Computed values

Calculations on Sc4Pd2ZnGa (R-3m) with r2SCAN yield an optical reflectivity R at 450 nm of 35 %, an optical reflectivity R at 550 nm of 34 %, an optical reflectivity R at 633 nm of 38 % and an optical reflectivity R at 650 nm of 38 %.
Calculations on ScTi4Pt5 (#123) with r2SCAN yield a ρ × λ (worst axis) of 10.8 ×10⁻¹⁶ Ω m².
Calculations on Ti6FePd (C2/m) with r2SCAN yield a formation energy per atom of -0.12 eV/atom.
With HSE06, we obtain for Ta2TeO8 (C2/m) a theoretical minimum direct band gap of 4.50 eV, a theoretical energy gap including spin-orbit interaction of 4.43 eV and a theoretical direct band gap with SOC of 4.50 eV.